Simulation summary

Crystal & Symmetry & Case & Theory & Remark & Result \\
\hline
CsZnBAs$_{2}$O$_{8}$ & No. 2 & - & MACE-MPA-0 (machine-learned potential) & - & volume 16.5 Å³/atom \\
LaYCl$_{6}$ & No. 174 & - & vdW-DF-cx & - & bulk modulus 42 GPa \\
MnNiAl(11-20) & No. 194 & 8.3 Å thick & GGA-PBE & - & total magnetic moment per atom 1.15 μB/atom \\
ZrTiN$_{2}$(10-10) & No. 166 & 5.3 Å thick & optB86b-vdW & doubtful: it includes the strain energy of another functional's geometry & surface energy 3.06 J/m^2 \\